DFT results

- interstitial H at the asymmetric 70° grain boundary (10 -6 -4 1)/(8 -6 -2 -9) in hcp Ru, site ranked 36 of 112 from the most stable by a learned potential, 0.99 solute atoms per nm²: PBEsol (remark: not checked against measurements) energy change on moving the solute from its most stable site in bulk Ru to this site (negative if bound) -0.01 eV